DFT results

Compound, Space group, Case, Theory, Remark, Result
ordered Hf0.5Ti0.5Pd2O6, "C2/m, no. 12", -, SevenNet-0 (machine-learned potential), -, volume 11.3 Å³/atom
SrY4Se5 (strontium yttrium selenide), "C2/m, no. 12", "(100)-oriented surface, 11.8 Å thick film", BEEF-vdW, doubtful: it includes the strain energy of another functional's geometry, surface energy 0.88 J/m2
PtTe, R-3m, "Cr substituting for Pt, 1 in 14", r²SCAN+rVV10, doubtful, substitution energy 0.77 eV
VMn3Te8, R-3m, -, vdW-DF-C09, -, density of states within about 0.4 eV of the Fermi level 0.540 states/eV per atom; spin polarisation near the Fermi level 37.22 %; largest spin moment on one atom 3.221 μB
MgRhPdZn, F-43m, -, HISS+SOC, -, theoretical band gap 0.00 eV
CrSe4Te2W2, "P3m1, no. 156", -, PBEsol+DMFT, not the ground state, largest lasting moment of a d shell in the paramagnet 0.294 μB; largest instantaneous moment of a d shell 2.180 μB
In-Sn-Bi compound InSnBi, "P3m1, no. 156", "(11-20)-oriented surface, 8.5 Å thick film", r²SCAN+SOC, doubtful: it includes the strain energy of another functional's geometry, surface energy 0.20 J/m2
Pd-Al compound PdAl3, "Pnma, no. 62", "gallium on the aluminum site (GaAl) (9-fold site), 1 of 24 replaced", HSE, -, substitution energy 0.18 eV
Ti3VTe8 (titanium vanadium telluride), "R-3m, no. 166", -, rVV10, -, formation energy -0.53 eV/atom
TiTaO4 (titanium tantalum oxide), "P2/c, no. 13", "(010)-oriented surface, 16.9 Å thick film", r²SCAN+D3(BJ)-ATM, doubtful: it includes the strain energy of another functional's geometry, surface energy 1.64 J/m2
Ge2NbSb2V, "P4mm, no. 99", "neutral vanadium on the niobium site, simulation box of 24 atoms", MS-B86bl, -, density of states within about 0.4 eV of the Fermi level 0.299 states/eV per atom
Sr-Ca-Ir compound SrCa2Ir, "Cmcm, no. 63", "neutral strontium on the calcium site (SrCa), simulation box of 24 atoms", DFT-LDA, -, density of states within about 0.4 eV of the Fermi level 0.505 states/eV per atom
ordered LuTa0.5Nb0.5O4, "P2, no. 3", "neutral oxygen-site vacancy (VO) (site 4 of 4), simulation box of 24 atoms", HSE, -, largest shift of a host atom 0.246 Å
Zr5Ti3N8, Cmm2, "Mo substituting for Zr (site 1 of 4), 1 in 10", r²SCAN, -, substitution energy 2.99 eV
SnSb3 (tin antimonide), "R-3m, no. 166", -, r²SCAN+SOC, -, theoretical band gap 0.00 eV
TiVMo2O6 (titanium vanadium molybdenum oxide), "R3, no. 146", -, PBEsol+DMFT, -, largest lasting moment of a d shell in the paramagnet 2.245 μB; largest instantaneous moment of a d shell 2.542 μB
LaVN2 (lanthanum vanadium nitride), "P31, no. 144", "phosphorus on the nitrogen site (P_N), 1 of 18 replaced", DFT-LDA, -, density of states within about 0.4 eV of the Fermi level 0.598 states/eV per atom
Ti-Co compound TiCo7, "Fm-3m, no. 225", -, PBEsol+DMFT, -, largest lasting moment of a d shell in the paramagnet 0.655 μB; largest instantaneous moment of a d shell 1.641 μB
Sr5As3 (strontium arsenide), "P63/mcm, no. 193", -, AM05, -, density of states within about 0.4 eV of the Fermi level 0.268 states/eV per atom
CrSeBr, Pmmn, "sheet, 2 layers", rVV10, -, largest spin moment on one atom 2.964 μB; magnetocrystalline anisotropy (positive for an easy axis) -0.031 meV/atom; magnetocrystalline anisotropy per area of the film (positive for an easy axis) -0.318 mJ/m²; orbital moment of the most magnetic element 0.002 μB
Mn-Ni compound MnNi2, "I41/amd, no. 141", -, DFT-LDA, -, net magnetic moment 1.49 μB/atom
SSb6Se3Te5, "P1, no. 1", -, rVV10, -, theoretical gap between filled and empty levels 0.111 eV
Pd5SnTe2 (palladium tin telluride), "I4/mmm, no. 139", -, rVV10, -, lowest optical phonon at the zone centre (negative if imaginary) 56.21 cm⁻¹
C5GeSi6, "Pm, no. 6", -, HSE, -, density of states within about 0.4 eV of the Fermi level 0.070 states/eV per atom
Sc-Ag-Zn-Ga compound Sc4Ag2ZnGa, "R-3m, no. 166", "hafnium on the scandium site (HfSc) (next to 4 Ag, 3 Ga and 1 Zn), 1 of 16 replaced", r²SCAN, -, lattice constant a 4.772 Å; lattice constant c 23.51 Å; mean distance from the doped site to its 8 nearest neighbours 2.923 Å; change in volume per atom -0.225 %
HfS2 (hafnium sulfide), "Fd-3m, no. 227", -, MACE-MPA-0 (machine-learned potential), -, longitudinal speed of sound in a polycrystal 3.870 km/s; transverse speed of sound in a polycrystal 2.259 km/s; elastic Debye temperature 261.0 K
ordered Ba1.5Sr0.5LaO3, "C2, no. 5", -, HSE, -, density of states within about 0.4 eV of the Fermi level 0.221 states/eV per atom
Hf2NbC3 (hafnium niobium carbide), "I4/mmm, no. 139", "(001)-oriented surface, 13.6 Å thick film", MVS, -, work function 3.40 eV
delafossite AgInO2, "R-3m, no. 166", "calcium on the silver site (CaAg), 1 of 7 replaced", GGA-PBEsol, -, substitution energy -3.48 eV
NbMo2ReS8 (niobium molybdenum rhenium sulfide), "Pmm2, no. 25", "selenium on the sulfur site (SeS) (next to 1 Mo and 2 Re), 1 of 16 replaced", HSE06+D3(BJ), "doubtful: the cells may differ in a second way, such as a distortion that only some of them made, so their differences needn't come from the stated change", density of states within about 0.4 eV of the Fermi level 0.228 states/eV per atom
RuNbO4 (ruthenium niobium oxide), "I41md, no. 109", "(110)-oriented surface, 4.8 Å thick film", GGA-PBEsol, -, largest spin moment on one atom 0.618 μB; density of states within about 0.2 eV of the Fermi level 0.471 states/eV per atom; spin polarisation near the Fermi level -51.91 %
ScTaCr4, F-43m, "Hf substituting for Sc, 1 in 4", vdW-DF2, -, density of states within about 0.4 eV of the Fermi level 0.697 states/eV per atom